First-principles data

crystal  symmetry  case  functional  remark  result
Ta7WC4  Pm, No. 6  -  r2SCAN  -  cell length a 5.374 angstrom; b 3.105 angstrom; c-axis length 9.794 angstrom
Sc10Ag8TlCd  I4/mmm, No. 139  -  PET-MAD-S 1.6 (machine-learned potential)  -  bulk modulus B 79 GPa
Au5Ga2Ge2  C2/m, No. 12  -  r2SCAN  -  heat of formation -0.02 eV atom⁻¹
TaNbW2  Pmmm  neutral Nb vacancy, 32-atom cell, from the pure elements  PBEsol  -  E_f 3.90 eV
Ta2WMoS8  Imm2, No. 44  P_S defect (site 3 of 4), 1/16 substitution  r2SCAN  -  density of electronic states g(E) within roughly 0.4 eV on either side of the Fermi level 0.318 states/eV per atom
MgCdS2  Pmc21, No. 26  Cd_i⁰ defect, 32-atom simulation cell, with respect to the elemental phases  SOGGA  doubtful: it includes the strain energy of another functional's geometry  E_f 2.22 eV
In4GaTe3Se2  Cm, No. 8  v_Se⁰ defect (next to 3 Ga and 3 In), 30-atom simulation cell  vdW-DF-cx  -  density of electronic states g(E) within roughly 0.4 eV on either side of the Fermi level 0.359 states/eV per atom
Ti3ZnAl  Cmcm, No. 63  (010)-oriented surface, film 10.3 angstroms in thickness  LDA  doubtful: it includes the strain energy of another functional's geometry  specific surface energy 2.58 J/m²
Pb3GeSn8S8Te2Se2  Cm, No. 8  -  HSE06  -  computed band gap 1.31 eV
HfPt4S4Se6  C2/m, No. 12  -  HSE06+D3(BJ)  -  computed largest energy gap near the Fermi level 0.793 eV; computed gap between the highest occupied and lowest unoccupied levels 0.793 eV
TaNb2Mo3  Cmm2, No. 35  (010)-oriented surface, film 11.4 angstroms in thickness  HSE06  -  density of electronic states g(E) within roughly 0.2 eV on either side of the Fermi level 0.691 states/eV per atom
HfTaNb  P3m1  -  PET-OMAD-S (machine-learned potential)  -  lowest optical-branch frequency at the BZ center (negative for an imaginary mode) 83.94 cm⁻¹
CaMgGa2Al  I-4m2, No. 119  -  PBEsol  -  elastic stiffness constant C33 132.5 GPa; elastic stiffness constant C44 45.99 GPa; ν (Hill average) 0.202; isotropic aggregate VP 5.508 km s⁻¹; polycrystalline transverse sound velocity 3.366 km s⁻¹; θD^el 403.9 K
Nb4NiAs  P4/mcc, No. 124  v_As⁰ defect, 24-atom simulation cell, with respect to the elemental phases  AM05  doubtful: it includes the strain energy of another functional's geometry  E_f 2.44 eV
W3VS5Se3  P3m1, No. 156  H_i⁰ defect, 36-atom simulation cell, with respect to the elemental phases  rVV10  -  E_f 0.03 eV
Sc3Si5  P1, No. 1  v_Si⁰ defect (6-fold site), 32-atom simulation cell  v2-sregTM  -  density of electronic states g(E) within roughly 0.4 eV on either side of the Fermi level 0.366 states/eV per atom